Calculated properties

* tetragonal CuCdF4 (space group I4/mcm): DFT (r2SCAN) mean on site force constant (Cu) 254 N/m, mean on site force constant (Cd) 147 N/m, mean on site force constant (F) 114 N/m
* Zn(AsF6)2 (space group P-1): r²SCAN+rVV10 mean on site force constant (Zn) 157 N/m, mean on site force constant (As) 821 N/m, mean on site force constant (F) 195 N/m
* tetragonal Cs3NiF7 (space group P4/mbm): r²SCAN+U mean on site force constant (Cs) 35 N/m, mean on site force constant (Ni) 764 N/m, mean on site force constant (F) 127 N/m
* trigonal Zr6N (space group P-31m): DFT (r2SCAN) mean on site force constant (Zr) 137 N/m, mean on site force constant (N) 176 N/m
* trigonal BaZrWO6 (space group P-31c): DFT (r2SCAN) mean on site force constant (Ba) 74 N/m, mean on site force constant (Zr) 366 N/m, mean on site force constant (W) 616 N/m, mean on site force constant (O) 220 N/m
* Ba3ZnON2 (space group P4/mmm): DFT (r2SCAN) mean on site force constant (Ba) 80 N/m, mean on site force constant (Zn) 226 N/m, mean on site force constant (O) 53 N/m, mean on site force constant (N) 132 N/m
* delafossite YbAgO2: DFT (r2SCAN) mean on site force constant (Ag) 129 N/m, mean on site force constant (Yb) 233 N/m, mean on site force constant (O) 179 N/m
* orthorhombic Rb2Th2S5 (space group Cmce): r²SCAN+rVV10 mean on site force constant (Rb) 37 N/m, mean on site force constant (Th) 163 N/m, mean on site force constant (S) 95 N/m